Calculated properties

Ti10Mn8FeCo (I4/mmm); r2SCAN (remark: doubtful: the cells may be in different spin or electronic states, so their differences needn't come from the stated change); E_form: -0.12 eV atom⁻¹
Zr3TiS2Se6 (C2/m); r2SCAN+D3(BJ); E_form: -1.57 eV atom⁻¹
AgZn₂GaTe₄ (I4̄2m, no. 121); WC (remark: doubtful: it includes the strain energy of another functional's geometry); E_form: -0.31 eV atom⁻¹
BiTaTe4 (C2/m); rev-vdW-DF2; E_form: -0.16 eV atom⁻¹